Computed values

At the DFT-PBEsol level, the band of the bend of GeH bonded to three Ge (2 modes per cell) at the reacting site after the step SiH3* → SiH* + H2(g) (at two bonded surface atoms (Ge-SiH3 and Ge-H)) on otherwise H-covered Ge(110) (1.4 nm² cell) (remark: the product may have lower forms) shows an intensity-weighted centroid of the harmonic frequencies of 534 cm⁻¹.
According to r2SCAN + a Boltzmann size-effect model, 4H-Ag [P6₃/mmc, hexagonal] (single-crystalline, (101̄0) top surface, I ∥ [1̄21̄0], specularity parameter p = 0 at all surfaces) (remark: not checked against measurements) has a 295 K resistivity of a square nanowire, 5 nm × 5 nm cross-section of 13.4 micro-ohm cm, a 295 K resistivity of a square nanowire, 10 nm × 10 nm cross-section of 8.03 micro-ohm cm and a 295 K resistivity of a square nanowire, 20 nm × 20 nm cross-section of 5.19 micro-ohm cm.
At the LAK on r2SCAN geometries level, an O atom (of a hydroxyl; neighbours In at 2.08 Å (which has 5 O), In at 2.19 Å (6 O); H at 0.970 Å; 0.97 Å from the defect) at interstitial H (charge +1; as a hydroxyl; nearest metals In at 2.6 Å, In at 2.6 Å, Ga at 2.8 Å, In at 2.8 Å and In at 3.2 Å) in amorphous In-Ga oxide (In:Ga = 3:1) (remark: such values missed their lab check; a learned potential made the glass; includes a lasting rearrangement of the glass) shows a ¹⁷O quadrupole coupling constant (C_Q) of -7.16 MHz and a quadrupole asymmetry parameter η of 0.38.
At the r2SCAN-D4/SMD//B3LYP-D4 with 12 explicit outer waters level, the ligand exchange [SnCl(H₂O)₅]³⁺ + Cl⁻ → [SnCl₂(H₂O)₄]²⁺ + H₂O in water (remark: the same calculation in ωB97M-V/SMD missed its lab check; the method's mean absolute error on like measurements is 1.9 log units) shows a log10 of the association constant at 25 °C of 2.8.
According to ωB97M-V//ωB97X-D3(BJ), gaseous Mg(NHMe) (name: (methylamido)magnesium) (remark: not checked against measurements) has a first adiabatic ionization energy of 6.91 eV.
According to LAK ΔSCF on r2SCAN geometries, a Hf atom (bonded to 6 O at 2.04 to 2.36 Å and 1 Pt at 2.73 Å; 2.5 Å into the monoclinic HfO2(010) from the electrode's outer plane) in a stack of monoclinic HfO2(010) between Pt(111) electrodes (remark: atoms' shifts narrowly missed their lab check; one small model of the interface; the oxide's binding energies are probably too high) has a Hf 4f chemical shift with respect to HfF₄ vapour (solid's binding energy from the Fermi level, vapour's from the vacuum level) of -9.09 eV.
According to ωB97M-V//r2SCAN+rVV10, BuOH adsorbed on amorphous Si2N2O with 1.7 NH2, 3.4 OH and 3.4 NH per nm² (intact molecule, surface coverage 0.85 nm^-2) (remark: not checked against measurements; one small patch, and a learned potential made the glass; the surface is metastable, as it has a lower form) has an energy of adsorption, negative when adsorption is favorable of -1.07 eV.
According to PBEsol + Landauer transport, the TiSi₂(001)/C/TiSi₂(001) sandwich structure (C54 TiSi₂, 3.4 C atoms per nm²) (bottom first and top last, parallel alignment of close-packed rows, a-axis shortest, c-axis longest) (remark: the same calculation in r2SCAN missed its lab check on sharp joins of pure metals; an idealized interface) has an area-specific resistance of 1.44 fΩ m², a mean probability of electron backscattering at the interface of 43.6 % and a Landauer conductance per unit cross-sectional area of 0.3032 ×10¹⁵ S/m².
According to r2SCAN+rVV10, B2H6 adsorbed on bare bixbyite Y2O3(111) (coverage 0.52 per nm², intact) (remark: at best metastable, as a reacted form is lower in r2SCAN+rVV10) has a shortest adsorbate–surface H–Y distance of 2.48 Å and a largest-magnitude change in B-H bond length on adsorption (signed) of 0.028 Å.
At the harmonic transition-state theory on rev-vdW-DF2 level, CHCHCHCO(a) → CHCHCH(a) + CO(a) on the rhodium (211) surface (remark: this method missed its lab check on barriers) shows a 200 °C forward rate constant, log10(k/s⁻¹) of 8.3, a 300 °C forward rate constant, log10(k/s⁻¹) of 9.3, a 400 °C forward rate constant, log10(k/s⁻¹) of 10.0 and a log10 of the reverse rate constant in s⁻¹ at 300 °C, per site at unit coverages of 0.9.
At the ωB97X-D3(BJ) level, gaseous NbO(OMe)⁺ (doublet, cation of: methoxooxoniobium) shows a Hirshfeld charge q(Nb) of 1.25 e, a Hirshfeld atomic charge of the terminal O on the Nb centre of -0.29 e, a Hirshfeld charge on the methoxy ligand of 0.04 e, a spin population (Hirshfeld) of the niobium atom of 0.97, an integrated spin density on the monoatomic O ligand of the central Nb (Hirshfeld partitioning) of 0.00 and a sum of Hirshfeld atomic spin populations over the methoxo ligand of 0.02.
At the ωB97M-V//ωB97X-D3(BJ) level, the gas-phase dissociative ionization e⁻ + AlMe3(py) → AlMe2(py) + CH3⁺ + 2 e⁻ (py: pyridine) (remark: not checked against measurements) shows a thermochemical threshold E_th(0 K) of 12.87 eV.
At the B2GP-PLYP-D3(BJ)//ωB97X-D3(BJ) level, gaseous ReO(NMe2)⁺ (quartet, cation of: (dimethylamido)oxorhenium) (remark: the doublet is spin-contaminated, so the true gap may differ much) shows an electronic spin-state splitting E_doublet − E_quartet of 0.36 eV.
According to RPBE//rev-vdW-DF2, O adlayer on the mixed Al/Co-terminated CoAl(110) surface (slab cell with a surface area of 0.91 nm²) (remark: not checked against measurements; the surface itself rearranges; may include the slab's own magnetism; the program warned about an electronic state) has an E_form per adsorbate (mean, 13.2 nm⁻², O₂(g) reference) of -2.75 eV.
According to transition-state theory on r2SCAN+rVV10 (no better than guessing on published processes), the initial uptake of isopropoxodimethylaluminium after the inhibitor aniline (100 Pa; a full layer wherever it stays) on clean W(110) vs. amorphous SiO₂ with 4.1 OH/nm² (precursor pressure of 10 Pa) (remark: this method missed its lab check on sticking probabilities; first steps on ideal surfaces, not a film's selectivity; one patch of a glass that a learned potential made; the reference surface relaxed to a lower form; the slab has a lower form; this approach missed its lab check on selectivity; uptake on SiO2 may be too high; uptake on W(110) is rough) has a log10 of the uptake rate ratio of W(110) to SiO₂ at 150 °C of 0.0.
At the r2SCAN-D4//ωB97X-D3(BJ) level, the gas-phase ion-pair formation e⁻ + Ru(CO)3(tBu-dad) → Ru(CO)2(tBu-dad)⁻ + CO⁺ + e⁻ (tBu-dad: 1,4-di-tert-butyl-1,4-diazabutadiene) (remark: not checked against measurements) shows a thermochemical threshold E_th(0 K) of 13.81 eV.